DFT results

| crystal | symmetry | method | remark | formation energy from the elements [eV atom⁻¹] |
|---|---|---|---|---|
| PbPtF6 | R-3m | SevenNet-l3i5 (machine-learned potential) | - | -1.81 |
| TiCrCN | Pm | GGA-PBEsol | - | -0.89 |
| Al$_{2}$In$_{2}$Sb$_{3}$As | R3m | TPSS | doubtful: it includes the strain energy of another functional's geometry | -0.13 |
| PbTiBa$_{2}$O$_{6}$ | Fm$\bar{3}$m | GGA-PBEsol | - | -2.49 |
| Pb$_{2}$YKO$_{6}$ | I$\bar{4}$2m | GGA-PBEsol | - | -1.63 |
| TiSiC$_{2}$ | P6$_{3}$mc | GGA-PBEsol | - | -0.09 |
| Al$_{5}$Rh$_{4}$Ni | P4/m | GGA-PBE | doubtful: it includes the strain energy of another functional's geometry | -0.96 |
| Cu$_{2}$Mn$_{2}$AsBi | P4mm | GGA-PBEsol | - | 0.24 |